Computed values

| Compound | System | Method | Remark | Result |
|---|---|---|---|---|
| single V adatom on a free-standing h-BN monolayer containing a single B vacancy | - | rev-vdW-DF2 on r2SCAN+rVV10 geometries | not checked against measurements; leaving the opening costs more | barrier to pass through the sheet from where it lands 1.18 eV |
| OH-terminated MgO(111) with a bridging OH density of 13.1 nm⁻² | O atom (bonded to O and 3 Mg of the surface) of reacted atomic O (turned into HO2 (with OH from the slab, on Mg)), 1.09 nm⁻² coverage | r2SCAN+rVV10 | other products may be lower | bond length O-O (to the surface) 1.45 Å; bond length O-Mg (to the surface) 2.02 Å; height above the adsorbate-free surface's top heavy atom -0.1 Å |
| Cl on O's site in amorphous InGaZnO4 of low density (4.75 g/cm³) | at an O site originally bonded to Ga at 1.82 Å, In at 2.06 Å, In at 2.11 Å, Fermi level at the conduction band minimum, against ½Cl2 and ½O2 | r2SCAN | a learned potential made the glass; not checked against measurements; one site in one model; the ion has left its site, so it's more like an interstitial near a neutral vacancy | formation energy (charge -1) 2.10 eV |
| amorphous InGaZnO_x (In/Ga/Zn molar ratio 1/3/2) | O atom (bonded to 2 Ga and 2 Zn at 1.90 to 2.03 Å), defect-free quenched configuration #7 | r2SCAN | such values missed their lab check; a learned potential made the glass | quadrupole coupling C_Q of ¹⁷O -2.02 MHz; field-gradient asymmetry η 0.29 |